Simulation summary

| Formula | Space group | System | Functional | Remark | Result |
|---|---|---|---|---|---|
| scission of surface-bound Hf(NH)F₃ into surface-bound HfF₃ and NH on the Hf/N termination of HfN(100) | - | - | optB88-vdW//rev-vdW-DF2 | the same calculation in rev-vdW-DF2 missed its lab check | forward barrier E$_a$,fwd, referenced to the adsorbed reactant 2.31 eV |
| bixbyite In2O3 | Ia-3 | Re on In's site, on the In site with 6 O neighbours at a mean 2.19 Å, net spin 0 μB at charge +4 and 1 μB at charge +3 | DFT-r2SCAN | from an extrapolated curve; such barriers missed their lab check, and real ones can be far lower | classical electron trapping barrier from configuration-coordinate potential energy curves, defect charge +4 before capture 0.24 eV |
| amorphous Ga-Zn mixed oxide with a molar Ga-to-Zn ratio of 1:5 | - | Ga atom (bonded to 4 O; 3.20 Å from the defect) at an O vacancy holding two H (charge +2; as one H on metal and a hydroxyl; the missing O was bonded to 1 Ga and 3 Zn; nearest metals Ga at 1.8 Å, Zn at 1.9 Å, Zn at 2.5 Å, Ga at 3.2 Å and Zn at 3.2 Å) | DFT-r2SCAN | such values missed their lab check; a learned potential made the glass | C_Q (e²qQ/h) of ⁷¹Ga 26.0 MHz; quadrupolar asymmetry parameter η$_Q$ 0.30 |
| β-Si$_3$N$_4$(0001) precovered with 6.0 F nm⁻² and 6.0 NH nm⁻², with a further 4.0 HF nm⁻² adsorbed | - | removal of one surface atom as SiF4(g), 1.50 nm² cell | rev-vdW-DF2//r²SCAN+rVV10 | not checked against measurements; a rebuilt layer, which a real surface needn't reach; an upper bound | energy cost of removal at the easiest site found, with any ligands abstracted from the surface 3.24 eV |
| diamond cubic Si | Fd$\bar{3}$m, cubic | Sn at a substitutional site paired with Cr in an interstitial position, charge +1, spin 5/2, about C2v symmetry, nucleus: Cr with 9 Si at 2.48 to 2.78 Å and 1 Sn at 2.84 Å, part of the defect and with the most spin | r²SCAN on HSE06 geometries | transition-metal guests' couplings missed their lab check; the orbital term is left out, and may be large; in a test radical the isotropic part was over 25% off the all-electron value | ⁵³Cr isotropic HFCC a$_{iso}$ 7.41 MHz; ⁵³Cr dipolar hyperfine coupling A$_{dip}$ (A∥ = A$_{iso}$ + 2A_dip) 0.00 MHz |
| a single Rh adatom at a B step (with a triangular microfacet) of Al(111) | - | - | r²SCAN+rVV10 | the adatom is metastable, as it's lower once it enters or rearranges the surface | minimum Al distance at the step's foot 2.29 Å; absolute value of the Hirshfeld magnetic moment at the step's foot 0.00 μ_B |
| gaseous SiO2 | - | name: silicon dioxide | G0W0@ωB97X-D3(BJ)//ωB97X-D3(BJ) | not checked against measurements | vertical ionization energy from occupied level 5 (counted from the HOMO, degenerate levels as one) 30.0 eV; vertical ionization energy from occupied level 6 (counted from the HOMO, degenerate levels as one) 30.8 eV |
| 4H-SiC | - | As replacing Si paired with Sc replacing Si, 4H polytype, charge +1, spin 1/2, on the hexagonal site of Si and the quasi-cubic site of Si, about Cs symmetry | PBEsol on HSE06 geometries | - | summed spin population Σρ(As) 0.00 electrons; summed spin population Σρ(C) 0.85 electrons; summed spin population Σρ(Sc) 0.09 electrons; summed spin population Σρ(Si) 0.07 electrons |
| (010) 180° DW in polar Pca21-phase Hf$_{0.944}$La$_{0.028}$Ta$_{0.028}$O$_2$ | - | with the tetragonal pattern kept and the polar layers in register, one random arrangement of 216 sites | r²SCAN+rVV10 | not checked against measurements; its three steps pass no Ta | mean domain wall migration barrier (flat wall, one step, oxygen staying in its cation tetrahedron) 78 mJ/m² |
| Co | P6$_3$/mmc, hexagonal | step along [0001] on the (10-10) surface, unreconstructed, terrace ending in a close pair of planes, one layer high, from the vicinal (2-1-10) surface with terraces 3.7 Å wide, lowest-energy edge termination in PBEsol, whose least coordinated atom is Co with 7 neighbours | r²SCAN+rVV10 on rescaled PBEsol geometries | this method missed its lab check | step formation energy E$_{step}$ per unit cell along the step 499 meV; step formation energy β per unit length 124.5 meV/Å |
| ScF$_3$(100) (5-fold-coordinated site) | - | reaction Sc* + 3 F* + 2 H2O(g) → Sc vacancy + ScF(OH)2(g) + 2 HF(g) at a top Sc atom (originally bonded to 5 F), 1.62 nm² cell | rev-vdW-DF2//r²SCAN+rVV10 | r2SCAN+rVV10 missed its lab check on which materials etch; includes a rearrangement of the surface; the vacancy's form may be peculiar to r2SCAN+rVV10 | total reaction energy per atom removed 6.24 eV |
| NaCl-type Al$_{0.75}$Sc$_{0.25}$N with 2.08% Mg and 2.08% Hf substitution on the cation sublattice | - | stress-free, one quasi-random Al34Sc12HfMgN48 cell | DFT (LDA) | not checked against measurements | lattice parameter a 4.156 Å |
| alpha-Al$_2$O$_3$ | - | N replacing O paired with a vacancy on the Al sublattice, charge -3, C1 symmetry | DFT-r2SCAN | - | interatomic distance d_N–Al from the defect N, averaged over 3 adjacent Al atoms 1.849 Å; net μ$_{spin}$ 1 μ_B |
| AlH$_2$I on η2-CuAl(001), Al/Cu termination, axes chosen so that b < c < a | - | - | r²SCAN+rVV10//rev-vdW-DF2 | the same calculation in rev-vdW-DF2 missed its lab check on binding energies | ΔG$_{ads}$ (harmonic approximation, 200 °C, 10 Pa) -1.11 eV; ΔG$_{ads}$ (harmonic approximation, 300 °C, 10 Pa) -0.84 eV; ΔG$_{ads}$ (harmonic approximation, 400 °C, 10 Pa) -0.58 eV |
| amorphous In-Ga mixed oxide with a molar In-to-Ga ratio of 1:1 | - | O atom (bonded to 1 In and 3 Ga; 3.93 Å from the defect) at interstitial H (charge +1; as a hydroxyl; nearest metals Ga at 2.5 Å, In at 2.6 Å, Ga at 2.6 Å, Ga at 2.7 Å and In at 2.8 Å) | LAK on r²SCAN geometries | such values missed their lab check; a learned potential made the glass; includes a lasting rearrangement of the glass | nuclear quadrupole coupling constant C_Q of ¹⁷O 2.79 MHz |
| amorphous InGaZnO4 with 6.9 OH per nm² | - | Cl atom (in Cl2Zr; bonded to Zr, and to Ga of the surface) of the adsorbed product of the step O-H* + O-ZrCl3* → (O)2ZrCl2* + HCl (earlier: ZrCl4 binds at O-H and loses Cl as HCl), coverage 0.86 per nm² | PBEsol ΔSCF on r²SCAN+rVV10 geometries | not checked against measurements; one small patch, and a learned potential made the glass; the surface is metastable, as it has a lower form; the product may have lower forms | chemical shift ΔE$_b$ of the chlorine 2p3/2 binding energy relative to chlorine bonded to zirconium in ZrCl$_4$ vapour -2.67 eV |
| rutile (TiO$_2$) | - | vacancy on the Ti sublattice, net spin 1 μB at charge -3 and 0 μB at charge -4 | HISS | one charge is never the lowest (negative U); depends on the cell's size; the host itself traps this carrier about as well; this method missed its lab check | (3−/4−) transition level above the valence band 0.90 eV; (3−/4−) transition level below the conduction band 3.26 eV |
| V_O in amorphous In-Mg-Zn-O (In:Mg:Zn = 3:1:2 at. ratio) | - | Fermi level at the conduction band minimum, against ½O2 | DFT-HSE06 | a learned potential made the glass; not checked against measurements; some of its traps are shallow in r2SCAN, and may ionise in a larger cell | standard deviation of the formation energy over sites, charge state 0 0.43 eV |
| β-Ga$_2$O$_3$ | - | Zn replacing Ga, on the Ga site with 4 O neighbours at a mean 1.84 Å, net spin 2 μB at charge +1 and 1 μB at charge 0, in a metastable form at charge 0 | DD-r²SCAN | the host also self-traps holes; such barriers missed their lab check, and real ones can be far lower | Marcus barrier height for hole trapping at the defect with charge 0 0.00 eV |
| amorphous Ga-Zn mixed oxide with a molar Ga-to-Zn ratio of 1:1 | - | Zn atom (bonded to 3 O; to 4 O without the defect; 2.38 Å from the defect) at an O vacancy (charge +2; the missing O was bonded to 1 Ga and 2 Zn; nearest metals Ga at 2.3 Å, Zn at 2.4 Å, Zn at 2.9 Å, Ga at 2.9 Å and Ga at 3.1 Å) | DFT-r2SCAN | not checked against measurements; a learned potential made the glass; without the cell's charged background, about 0.2 eV higher per unit of positive charge; with the core hole its sign may differ | Zn 1s binding energy shift without final-state effects, relative to the Zn average in the defect-free film 0.82 eV; Zn 1s BE shift (initial state only, same atom, defective minus pristine) 1.16 eV |
| bare GaN(000$\bar{1}$)-2×2 surface with Ga adatoms | - | reaction AsH3(g) → AsH2* + H* (dissociative adsorption; AsH2 goes to the Ga adatom and H to the N rest atom) at an adatom and the nearest rest atom (bare Ga and bare N), 1.05 nm² cell | HSE06-D3(BJ)//r²SCAN+rVV10 | not checked against measurements | E$_{ads}$ before reaction (negative = bound) -0.91 eV; reaction energy ΔE, separated reactants → product -3.71 eV |
| 2H-MoS$_2$ | P6$_3$/mmc, hexagonal | C replacing S paired with C replacing S, 2H polytype, at the measured lattice, charge -2, D3h symmetry, local vibrational mode: the highest of 4, shared by the defect's C and C | DFT-PBEsol | - | harmonic frequency 727 cm^-1 |
| clean (0001) surface of ruthenium | - | Ru atom (bonded to 5 C, and to 4 Ru of the surface) of intact adsorbed (benzene)(1,3-cyclohexadiene)ruthenium, coverage 0.99 per nm² | r²SCAN ΔSCF on r²SCAN+rVV10 geometries | not checked against measurements; partly dissociated, with a bond stretched by over 18%; less sure for a transition metal in a compound | core-level Ru 3d5/2 binding-energy shift (relative to Ru bonded to 10 C in gaseous Ru(C6H6)(chd), after adding the adsorbate-free surface's work function) -0.51 eV; initial-state part of the Ru 3d5/2 shift (relative to Ru bonded to 10 C in gaseous Ru(C6H6)(chd), after adding the adsorbate-free surface's work function) 2.15 eV; final-state (screening) part of the Ru 3d5/2 shift (relative to Ru bonded to 10 C in gaseous Ru(C6H6)(chd), after adding the adsorbate-free surface's work function) -2.66 eV |
| BN | F$\bar{4}$3m, cubic | C replacing B paired with H in an interstitial position, charge +1, spin 1/2, about C3v symmetry, nucleus: N with 1 C at 1.44 Å and 3 B at 1.57 to 1.62 Å, 1.44 Å from the atom with the most spin, mean of 3 alike | DFT-HSE06 | - | nitrogen-14 hyperfine interaction tensor eigenvalue closest to zero 1.61 MHz; principal component of A(¹⁴N) with the second-largest magnitude -5.22 MHz; ¹⁴N HFC tensor principal value of greatest magnitude -5.91 MHz; core-polarization correction to the ¹⁴N Fermi-contact hyperfine coupling -0.93 MHz |
| cubic Y2O3 | Ia-3 | Si on Y's site next to a vacancy of O, charge 0, spin 1/2, on the Y site with 6 O at a mean 2.28 Å, about C1 symmetry, nucleus: O with 3 Y at 2.17 to 2.20 Å, 3.36 Å from the atom with the most spin | r²SCAN on HSE06 geometries | this charge is never the stable one | ¹⁷O quadrupole coupling constant 0.68 MHz; net spin within the atom's Voronoi cell 0.022 electrons |
| product complex (PC) for the ligand exchange WOF$_4$(g) + TiCl$_4$(g) → WOClF$_3$(g) + TiCl$_3$F(g) | - | singlet | PW6B95-D3(BJ)//ωB97X-D3(BJ) | not checked against measurements | relative enthalpy at 298 K (vs. separated reactants) -40.2 kJ/mol |
| HfSiO$_4$ | I4$_1$/amd, tetragonal | Si antisite on the Hf site paired with Ti replacing Hf, charge +1, spin 1/2, about C1 symmetry, nucleus: O with 1 Si at 1.68 Å and 1 Hf at 2.16 Å, with the most spin | DD-PBE0 on HSE06 geometries | - | isotropic hyperfine parameter a for ¹⁷O -53.2 MHz; ¹⁷O anisotropic HFCC A$_{aniso}$ (A∥ = A$_{iso}$ + 2A_aniso) -122 MHz; ¹⁷O quadrupole coupling constant -13.2 MHz; net spin within the atom's Voronoi cell 0.785 electrons |
| dissociation step *CCHCHCHCCC → *CCHCHCHC + *C2 on the (110) facet of RuAl terminated by both Al and Ru | - | - | optB88-vdW//rev-vdW-DF2 | not checked against measurements | ΔE$_{rxn}$ (species adsorbed separately) -0.27 eV |
| an extra Ir atom in amorphous Nb2O5 | - | charge +1, Fermi level at mid-gap, mean over cells' lowest sites | HSE06 on r²SCAN geometries | not checked against measurements; a learned potential made the glass; the glass settled further in some cells | formation energy with μ_Ir set to the energy of an isolated Ir atom -5.18 eV |
| YAG (Y$_3$Al$_5$O$_{12}$) | Ia$\bar{3}$d, cubic | As replacing O | DFT-HSE06 | a charge may not be stable; an unsure finite-size correction; the carriers may be the host's own; the host's gap may be too narrow; not checked against measurements | (7+/5+) transition level above the valence band 0.12 eV; (7+/5+) transition level below the conduction band 6.17 eV |
| In$_3$AlAs$_4$ | P$\bar{4}$3m, cubic | Mn replacing Al, an ordered alloy | r²SCAN+rVV10 with HSE06 band edges | this method missed its lab check | most positive thermodynamically stable charge state 0.00 e; minimum stable charge q$_{min}$ -1 e |
| amorphous In-Ga mixed oxide with a molar In-to-Ga ratio of 1:5 | - | O atom (bonded to 1 In and 2 Ga; 3.75 Å from the defect) at an O vacancy holding one H (charge +1; as H on metal; the missing O was bonded to 1 In and 2 Ga; nearest metals Ga at 1.6 Å, Ga at 2.0 Å, In at 2.5 Å, Ga at 3.3 Å and Ga at 3.6 Å) | HSE06 on r²SCAN geometries | such values missed their lab check; a learned potential made the glass | nuclear quadrupole coupling constant C_Q of ¹⁷O 5.86 MHz |